crystal & space group & method & remark & result \\
\hline
MnTeO$_3$ (manganese tellurite) & No. 9 & r2SCAN+U & - & largest local moment 4.18 μB; μ_0M_s 0.00 T; min(E$_{non}$-FM) − E$_{FM}$ -12 meV per magnetic atom \\
Li4Co3CrO8 & R-3m & r2SCAN+U & - & largest local moment 2.37 μB; μ_0M_s 0.00 T; min(E$_{non}$-FM) − E$_{FM}$ -113 meV per magnetic atom \\
Sr2Cr2N5 & C2/c & r2SCAN & - & largest local moment 0.16 μB; μ_0M_s 0.03 T; magnitude of the spin polarization at the Fermi level 51 %; min(E$_{non}$-FM) − E$_{FM}$ 4 meV per magnetic atom \\
Li2FeAlO4 & Pmn21 & r2SCAN & - & largest local moment 3.71 μB; μ_0M_s 0.00 T; min(E$_{non}$-FM) − E$_{FM}$ -7.3 meV per magnetic atom \\
RbK2FeO4 (rubidium potassium iron oxide) & #42 & r2SCAN & - & largest local moment 2.05 μB; μ_0M_s 0.00 T; min(E$_{non}$-FM) − E$_{FM}$ -4 meV per magnetic atom \\
TlFeBr$_3$ & No. 38 & PBE & - & largest local moment 3.40 μB; μ_0M_s 0.00 T; min(E$_{non}$-FM) − E$_{FM}$ -18 meV per magnetic atom \\
UNiOs & No. 74 & r2SCAN & - & largest local moment 1.52 μB; μ_0M_s 0.35 T; magnitude of the spin polarization at the Fermi level 29 %; min(E$_{non}$-FM) − E$_{FM}$ 22 meV per magnetic atom \\
Ca$_2$MnO$_3$Br & No. 63 & PBE & - & largest local moment 3.10 μB; μ_0M_s 0.00 T; min(E$_{non}$-FM) − E$_{FM}$ -4 meV per magnetic atom \\
Li$_5$YbMgBi$_3$ & No. 107 & r2SCAN & the magnetic order is undecided & largest local moment 0.16 μB; μ_0M_s 0.01 T; magnitude of the spin polarization at the Fermi level 90 %; min(E$_{non}$-FM) − E$_{FM}$ 3 meV per magnetic atom \\
CuCoP$_2$O$_7$ & No. 1 & r2SCAN+U & - & largest local moment 2.57 μB; μ_0M_s 0.00 T; min(E$_{non}$-FM) − E$_{FM}$ -13 meV per magnetic atom \\
Ca$_3$Cr$_2$O$_4$Br$_2$ & No. 139 & r2SCAN+rVV10 & - & largest local moment 2.60 μB; μ_0M_s 0.00 T; min(E$_{non}$-FM) − E$_{FM}$ -377 meV per magnetic atom \\
BaTi$_2$As$_2$O & No. 123 & r2SCAN & - & largest local moment 0.51 μB; μ_0M_s 0.00 T; magnitude of the spin polarization at the Fermi level 0.0 %; min(E$_{non}$-FM) − E$_{FM}$ -42 meV per magnetic atom \\